Simulation summary

| compound | case | functional | remark | ΔE vs. bulk rutile (P42/mnm) + free O₂ at 0 K [meV per cation] |
|---|---|---|---|---|
| a free-standing (110) film of 4 cation layers cut from rutile (P42/mnm) TiO2 | 2×1 cell, with 2 × (O added as a peroxide) on each face per 38 Å² cell | one-shot HSE06 on r²SCAN+rVV10 orbitals and geometries | not checked against measurements; these methods wrongly put other TiO2 phases below rutile | 448.3 |